missing oxygen atom near the interface of o-Hf0.5Zr0.5O2(100) on a-SiO2, 1.8 Å into the amorphous SiO2 from interface 1, total charge 0, reaction: Si-Si + H2O → Si-OH + H-Si by r²SCAN (remark: one path at one site in one model; the bonds that change differ from those named; not checked against measurements) => energy change from the isolated neutral site and gaseous H2O to the initial state -0.75 eV, ETS relative to neutral site + H2O(g) 1.38 eV, energy of the reaction-path end point relative to the neutral site and H2O at infinite separation -0.43 eV
a regular Al-O bond near the interface of amorphous Al2O3 on amorphous InGaZn4O7, 2.9 Å into the amorphous Al2O3 from interface 1, total charge 0, reaction: Al-O + H2O → Al-OH + H-O by RPBE (remark: one path at one site in one model; the bonds that change differ from those named; not checked against measurements) => energy change from the isolated neutral site and gaseous H2O to the initial state 1.37 eV, energy of the reaction-path end point relative to the neutral site and H2O at infinite separation 1.96 eV
regular Si-O bond near the interface of monoclinic HfO2(001) on amorphous SiO2, 0.6 Å into the amorphous SiO2 from interface 1, total charge 0, reaction: Si-O + H2O → Si-OH + H-O by RPBE (remark: one path at one site in one model; the bonds that change differ from those named; not checked against measurements) => energy change from the isolated neutral site and gaseous H2O to the initial state 0.05 eV, ETS relative to neutral site + H2O(g) 1.68 eV, energy of the reaction-path end point relative to the neutral site and H2O at infinite separation 0.09 eV
regular Si-O bond near the interface of SiO2 on the polar faces of 4H-SiC, 0.1 Å into the amorphous SiO2 from interface 1, the Si face, (0001), of 4H-SiC against SiO2, total charge 0, reaction: Si-O + H2O → Si-OH + H-O by r²SCAN (remark: one path at one site in one model; the bonds that change differ from those named; not checked against measurements) => energy change from the isolated neutral site and gaseous H2O to the initial state -2.94 eV, energy of the reaction-path end point relative to the neutral site and H2O at infinite separation 2.09 eV
normal As–As bond in the vicinity of the GaAs(001)/Al2O3 interface (GaAs with As termination), 1.0 Å into the GaAs from interface 1, the upper As-terminated (001) face of GaAs against Al2O3, total charge 0, reaction: As-As + H2O → As-OH + H-As by RPBE (remark: one path at one site in one model; an end point may not be fully relaxed; not checked against measurements) => energy change from the isolated neutral site and gaseous H2O to the initial state 0.57 eV, energy of the reaction-path end point relative to the neutral site and H2O at infinite separation 1.73 eV
regular Si-O bond near the interface of HfO2/SiO2 on Si0.75Ge0.25(001) strained to Si, 0.5 Å into the amorphous SiO2 from interface 1, the upper (001) face of Si0.75Ge0.25 against SiO2, total charge 0, reaction: Si-O + H2O → Si-OH + H-O by HSE06 (remark: one path at one site in one model; may include a change elsewhere in the stack; not checked against measurements) => energy change from the isolated neutral site and gaseous H2O to the initial state -1.46 eV, ETS relative to neutral site + H2O(g) 1.25 eV
near-interface O vacancy in Si4O5N2/Si(001), 4.7 Å into the amorphous Si4O5N2 from interface 1, total charge 0, reaction: among the atoms of Si-Si + H2O, a step that breaks O-H and forms Si-H by HISS (remark: one path at one site in one model; may include a change elsewhere in the stack; not checked against measurements) => energy change from the isolated neutral site and gaseous H2O to the initial state 0.10 eV, energy of the reaction-path end point relative to the neutral site and H2O at infinite separation -3.62 eV
regular Si-N bond near the interface of Si3N4 on the polar faces of GaN, 1.1 Å into the amorphous Si3N4 from interface 2, the N face, (000-1), of GaN against Si3N4, total charge 0, reaction: Si-N + H2O → Si-OH + H-N by RPBE (remark: one path at one site in one model; the bonds that change differ from those named; an end point may not be fully relaxed; may include a change elsewhere in the stack; not checked against measurements) => energy change from the isolated neutral site and gaseous H2O to the initial state 0.66 eV
normal near-interfacial Si-Si bond in a nitrided-SiO2-on-Si structure ((001) orientation), 1.2 Å into the Si from interface 1, total charge 0, reaction: Si-Si + H2O → Si-OH + H-Si by r2SCAN+rVV10 (remark: one path at one site in one model; not checked against measurements) => energy change from the isolated neutral site and gaseous H2O to the initial state -0.60 eV, ETS relative to neutral site + H2O(g) 1.43 eV, energy of the reaction-path end point relative to the neutral site and H2O at infinite separation -0.02 eV
regular zinc-oxygen bond near the interface of amorphous Al2O3 on amorphous InGa3Zn2O8, 1.6 Å into the amorphous InGa3Zn2O8 from interface 1, total charge 0, reaction: Zn-O + H2O → Zn-OH + H-O by RPBE (remark: one path at one site in one model; the bonds that change differ from those named; not checked against measurements) => energy change from the isolated neutral site and gaseous H2O to the initial state 0.52 eV, ETS relative to neutral site + H2O(g) 1.22 eV, energy of the reaction-path end point relative to the neutral site and H2O at infinite separation 0.75 eV
regular indium-oxygen bond near the interface of amorphous Al2O3 on amorphous In3GaZn2O8, 3.3 Å into the amorphous In3GaZn2O8 from interface 2, total charge 0, reaction: In-O + H2O → In-OH + H-O by RPBE (remark: one path at one site in one model; an end point may not be fully relaxed; not checked against measurements) => energy change from the isolated neutral site and gaseous H2O to the initial state 1.14 eV, ETS relative to neutral site + H2O(g) 1.51 eV, energy of the reaction-path end point relative to the neutral site and H2O at infinite separation 1.01 eV
O vacancy near the interface of SiO2 on Si0.75Ge0.25(001) strained to Si, 2.0 Å into the amorphous SiO2 from interface 1, total charge 0, reaction: Si-Si + H2O → Si-OH + H-Si by HISS (remark: one path at one site in one model; not checked against measurements) => energy change from the isolated neutral site and gaseous H2O to the initial state -0.04 eV, ETS relative to neutral site + H2O(g) 1.07 eV, energy of the reaction-path end point relative to the neutral site and H2O at infinite separation -1.41 eV
regular Al-O bond near the interface of Al2O3 on As-terminated In0.5Ga0.5As(001), 1.0 Å into the amorphous Al2O3 from interface 1, the upper As-terminated (001) face of In0.5Ga0.5As against Al2O3, total charge 0, reaction: Al-O + H2O → Al-OH + H-O by RPBE (remark: one path at one site in one model; the bonds that change differ from those named; the reactants have a lower arrangement; not checked against measurements) => energy change from the isolated neutral site and gaseous H2O to the initial state 1.15 eV